B–O bond scission by F⁻(aq) in the BF2–OSi(OH)3 cluster model of borosilicate glass, with 3 extra explicit water molecules and 1 M etchant, via an associative route / r2SCAN-D4/SMD//B3LYP-D4 (remark: this method missed its lab check) / Gibbs free energy of association of the separated reactants into the reactant complex at 25 °C: 6.8 kJ mol⁻¹ / Gibbs energy change from the separated reactants to the first intermediate (adduct) at 25 °C: -57.2 kJ mol⁻¹ / free energy of the hydrogen-transfer transition state TS2 with respect to the isolated reactants at 25 °C: 17.6 kJ mol⁻¹ / second-intermediate free energy referenced to the free reactants (adduct, 25 °C): -10.0 kJ mol⁻¹ / Gibbs energy of the third transition state relative to the separated reactants (B-F forms and B-O breaks, 25 °C): 50.9 kJ/mol / ΔG of the product complex vs. separated reactants (25 °C): -73.3 kJ mol⁻¹
Ge-Ge bond breaking by H3PO4 in aqueous germanium etching (cluster model Ge(GeH3)(OH)2-GeH3), with 3 extra explicit water molecules and 1 M etchant, via an associative route / PBE0-D3(BJ)/SMD//B3LYP-D4 (remark: this method missed its lab check) / Gibbs free energy of association of the separated reactants into the reactant complex at 25 °C: 0.4 kJ mol⁻¹ / Gibbs free energy of the first transition state (Ge-O bond formation and H transfer) relative to the separated reactants at 25 °C: 118.3 kJ mol⁻¹ / Gibbs energy change from the separated reactants to the first intermediate (adduct) at 25 °C: 93.8 kJ mol⁻¹ / free energy of the Ge–Ge cleavage transition state TS2 at 25 °C relative to the reactants at infinite separation: 133.8 kJ mol⁻¹ / Gibbs energy of the 2nd intermediate with respect to the infinitely separated reactants at 25 °C (bond ruptured, new group attached to the centre): 115.6 kJ mol⁻¹ / ΔG of the product complex vs. separated reactants (25 °C): 4.5 kJ mol⁻¹
Si–Si bond rupture in aqueous medium with F⁻ as the etching species (silicon represented by the cluster SiH(SiH3)2–SiH3), reactants plus 3 explicit H2O, etchant conc. 1 M, direct non-adduct route / PBE0-D3(BJ)/SMD//B3LYP-D4 (remark: this method missed its lab check) / Gibbs free energy of association of the separated reactants into the reactant complex at 25 °C: 36.9 kJ mol⁻¹ / Gibbs energy of the first transition state relative to the separated reactants (Si-F forms, Si-O forms and Si-Si breaks, 25 °C): 129.6 kJ/mol / relative free energy of the post-cleavage intermediate carrying a new group on its center (25 °C, sum of isolated reactants set to zero): 119.5 kJ mol⁻¹ / free energy of the hydrogen-transfer transition state TS2 with respect to the isolated reactants at 25 °C: 120.5 kJ mol⁻¹ / ΔG of the product complex vs. separated reactants (25 °C): 13.7 kJ mol⁻¹
Y–O bond cleavage in YF2(H2O)-OY(OH)2(H2O) (a cluster model of Y2O3) by HF together with H3O⁺ in aqueous solution, with 3 extra waters treated explicitly, 1 mol L⁻¹ preassembled etchant, metal first coordinates the incoming group / r2SCAN-D4/SMD//B3LYP-D4 (remark: this method missed its lab check; includes the metal's uptake of water; the metal may hold too few waters; forms with a further bridge, which can be much lower, were left out) / Gibbs free energy of association of the separated reactants into the reactant complex at 25 °C: -160.7 kJ mol⁻¹ / G(TS1) − G(separated reactants) for Y–F formation at 25 °C: -148.7 kJ mol⁻¹ / relative Gibbs energy ΔG of the intermediate (bond uncleaved, incoming non-water group bound to the metal, 25 °C, separated reactants as zero): -198.4 kJ mol⁻¹ / Gibbs free energy of TS2 (Y–O bond cleavage) relative to the separated reactants at 25 °C: -164.0 kJ mol⁻¹ / ΔG of the product complex vs. separated reactants (25 °C): -170.1 kJ mol⁻¹